First-principles data

r2SCAN+rVV10 run on perovskite modification of SrTiO3, (110) film at -3% biaxial strain, space group Imm2 (remark: not checked against measurements) finished: average length of the bonds to strontium = 2.680 angstrom, minimum first-shell bond length R_min of Sr = 2.536 angstrom, effective number of neighbours coordinating strontium = 11.0, maximum Sr displacement from the ideal position = 0.03 angstrom, average length of the bonds to titanium = 1.931 angstrom, minimum first-shell bond length R_min of Ti = 1.905 angstrom